DD-PBE0 on HSE06 geometries run on monoclinic ZrO2 (space group P21/c), Ir on Zr's site, charge -2, spin 1/2, about C1 symmetry, nucleus: Zr with 7 O at 2.03 to 2.29 Å, 3.81 Å from the atom with the most spin (remark: hardly checked against measurements for such a metal; this charge is never the stable one; the isotropic part lacks core polarization) finished: Zr-91 spin-dipolar hyperfine constant A_dip (A∥ = A_iso + 2A_dip) = -0.48 MHz